We ran DFT (PBEsol) on the band of the umbrella of CH3 bonded to In (2 modes per cell) at the reacting site after the step O-SiMe3* + InMe3 → O-InMe2* + SiMe4 (earlier: SiMe3(NMe2) binds at O-H and loses NMe2 as HNMe2) on α-cristobalite SiO2(101) surface with 4.9 single silanol groups per nm² (cell area 1.6 nm²) (remark: not checked against measurements; another conformer than in r2SCAN+rVV10; the product may have lower forms; rough, from few k-points) and found that its infrared intensity (per cell, summed over both in-plane directions) is 1.5 km/mol.

When the band of the antisymmetric deformation of CH3 bonded to N (the higher in wavenumber of 2 such; 3 modes per cell) at the reacting site after the step O-H* + Hf(NEtMe)4 → O-Hf(NEtMe)3* + HNEtMe on Si(100)-2×1 saturated with one OH and one H per dimer (OH groups aligned on one side of the row) (cell area 1.2 nm²) is calculated with r2SCAN+rVV10 (remark: not checked against measurements; the product may have lower forms), the infrared intensity (per cell, field normal to the surface) is 6.7 km/mol.